Computed values

monoclinic KSb$_5$S$_8$ (Pc)
functional: r2SCAN+rVV10
energy above hull: 0.0 meV/atom
cohesive energy: 3.31 eV/atom
density: 4.15 g/cm³
formation energy with spin-orbit coupling: -0.480 eV/atom